First-principles data

* MnHfH6 in R-3m: DFT (LDA) calculated energy band gap 0.00 eV
* Cr₃Ru in Immm: DFT-HSE06 calculated energy band gap 0.00 eV; vs experimental value: Cr3Ru (Cr3Si type, Pm-3n): band gap 0 eV (a metal, no gap)